Computed values

Calculations on 1T-Nb2CS2 (No. 164) with r2SCAN yield a ħω_p of 3.8 eV, a root mean square electron velocity on the Fermi surface of 0.57 ×10⁶ m/s, an electron–phonon coupling-weighted log-average phonon energy ħω_log of 17 meV, a coupling-weighted RMS phonon energy of 28 meV, a λ⟨ω²⟩ of 720 meV² and a median phonon energy weighted by α²F(ω)/ω of 16 meV. Calculations on D022 TaPd3 (I4/mmm) with PBEsol + spin-orbit coupling yield a ħω_p,a of 4.6 eV and an ω_p (E ∥ c) of 3.9 eV. Calculations on Sn3Co2Mn (No. 65) with PBEsol yield a ħω_p for each spin channel of 1.8 eV, a Fermi-level DOS for each spin direction of 0.25 per eV per atom, a λ_ep in each spin channel of 0.34 and an electron–phonon transport coupling constant λ_tr for carriers of either spin of 0.31. With r2SCAN, we obtain for CaGaN (P4/nmm) a ħω_p of 4.2 eV, a root mean square electron velocity on the Fermi surface of 0.88 ×10⁶ m/s, an electron–phonon coupling-weighted log-average phonon energy ħω_log of 16 meV, a coupling-weighted RMS phonon energy of 27 meV, a λ⟨ω²⟩ of 210 meV² and a median phonon energy weighted by α²F(ω)/ω of 13 meV. With r2SCAN, we obtain for HfRh4Zn2Al (P4/mmm) a ħω_p,a of 4.0 eV and an ω_p (E ∥ c) of 4.1 eV. With r2SCAN, we obtain for GaInAg2Sr (No. 44) a ħω_p of 5.2 eV, a root mean square electron velocity on the Fermi surface of 0.81 ×10⁶ m/s, a sum of the spin-up and spin-down DOS at the Fermi energy of 0.37 per eV per atom, an electron–phonon coupling constant λ of 0.41, a transport electron-phonon coupling constant of 0.41 and a phonon energy at which the cumulative transport electron-phonon coupling reaches half its total of 7.8 meV. With r2SCAN, we obtain for Heusler AlPd2Sc (No. 225) a ħω_p of 5.9 eV, a root mean square electron velocity on the Fermi surface of 0.68 ×10⁶ m/s, a sum of the spin-up and spin-down DOS at the Fermi energy of 0.47 per eV per atom, an electron–phonon coupling constant λ of 0.51, a transport electron-phonon coupling constant of 0.66 and a phonon energy at which the cumulative transport electron-phonon coupling reaches half its total of 8.5 meV. With PBEsol + spin-orbit coupling, we obtain for Pt2Ge (I4/mmm) a ħω_p,a of 5.6 eV and an ω_p (E ∥ c) of 8.2 eV.